Simulation summary

crystal; case; method; remark; infrared intensity (per cell, field normal to the surface) [km/mol]
α-cristobalite SiO2(101) surface with 4.9 single silanol groups per nm²; band of the O-H stretch of weakly hydrogen-bonded OH bonded to Si (one mode per cell) at the reacting site before the step Y-O-H* + HfCl4 → Y-O-HfCl3* + HCl (earlier: YCp3 binds at O-H and loses Cp as CpH, then H2O replaces the grafted group's Cp with OH, releasing CpH (twice)), computational cell 1.6 nm² in area; rev-vdW-DF2; "not checked against measurements; one OH had gained or lost an atom beforehand, which the equation doesn't show"; 13